Computed values

At the r2SCAN level, Li2CdPb (F-43m) shows a formation energy of -0.30 eV/atom.